First-principles data

According to PBE, Cd2 Mg1 O3 S1 Zn1 (Pm) has a mean separation ⟨d⟩ between oxygen and its 2 closest neighbors of 2.042 angstrom and a mean separation ⟨d⟩ between sulfur and its 2 closest neighbors of 2.368 angstrom.